formula & theory & remark & result & lab value \\
\hline
Ag/diamond(110) stack & r²SCAN with HSE06 band edges & this method failed its lab check & barrier height Φ_Bn 3.75 eV; barrier height Φ_Bp 1.55 eV & Ag on C (diamond): Schottky barrier for holes 1.65 eV (film, (100) face, 298 to 973 K, B-doped about 1e17 cm-3, I-V thermionic emission fit) \\
Au(111) bonded to shcherbinaite-structured V2O5(001) & r²SCAN+rVV10 & this method failed a lab check: a work of adhesion's change between two substrates & interfacial work of separation 0.49 J/m²; work of adhesion (capped at twice the metal surface energy) 0.49 J/m²; contact angle (CA) 127 ° & - \\